Simulation summary

crystal  symmetry  system  functional  remark  result
SnGeSi5C5  Cm  -  DFT (PBEsol)  doubtful: the cell and its end members may not have kept one structure  formation energy referenced to the Cm phases of Ge$_2$Si$_5$C$_5$ and Sn$_2$Si$_5$C$_5$ -24.86 meV per atom
MgSiN$_2$ (11-20)  P3m1  7.7-Å-thick slab  DFT (PBEsol)  -  mean nearest-neighbour distance 1.770 Å; separation of the film's two opposite outermost atomic planes 6.776 Å; separation of the closest pair of atoms 1.629 Å
ScGa$_3$O$_6$ (scandium gallium oxide)  R-3  -  DFT (PBE)  doubtful  reciprocal of the direction-averaged inverse hole effective mass 2.209 m0
Zn3Ti2Ge3  C2/m  Ga substituting for Zn (next to 6 Ge, 4 Ti and 2 Zn), 1 in 9  DFT (PBEsol)  -  unit-cell parameter a 9.423 Å; length of lattice vector b 3.703 Å; c lattice constant 7.448 Å; mean dopant-site bond length (CN = 12) 2.800 Å; relative change in volume per atom 0.302 %
WPtNi intermetallic  Imm2  (010) facet, 7.5-Å-thick slab  DFT (PBE)  -  electronic DOS in a window of about ±0.2 eV centered on the Fermi energy 1.091 states/eV per atom
In$_2$WO$_6$ (indium tungsten oxide)  P4$_2$/mnm  (001) facet, 19.3-Å-thick slab  r2SCAN meta-GGA  -  E$_{vac}$ − E$_{VBM}$ 4.99 eV
HfTiSi$_2$ (hafnium titanium silicide)  Pmc2$_1$  (010) facet, 10.3-Å-thick slab  DFT (PBE)  -  electronic DOS in a window of about ±0.2 eV centered on the Fermi energy 0.711 states/eV per atom
C  Fmmm  neutral C vacancy, cell size N$_{atoms}$ = 24  rev-vdW-DF2  -  average nearest-neighbor outward relaxation at the defect site 0.018 Å; displacement d$_{max}$ of the most displaced host atom 0.058 Å